## Co5 Mg1 Zr4 (P4/mmm)
r²SCAN results
Fermi-level density of states: 0.52 per eV per atom

## C18H16BrN (P-1)
r2SCAN+rVV10 results
elastic tensor component C45: 1.7 GPa
elastic tensor component C46: -0.1 GPa
elastic tensor component C56: -0.4 GPa

## tetragonal SrCrO3 (P4/mmm)
r2SCAN+U results
magnetic moment: 0.00 Bohr magnetons per atom

## Sr2NiGe2 (C2/m)
r²SCAN results
free-carrier plasma frequency: 3.11 eV
root-mean-square Fermi velocity: 3.87 ×10⁵ m/s
bulk resistivity × electron mean free path: 22.0 ×10⁻¹⁶ Ω m²
lowest Drude plasma frequency: 1.82 eV
ωp,max: 4.02 eV
product of resistivity and electron mean free path along the most favourable axis: 13.3 ×10⁻¹⁶ Ω m²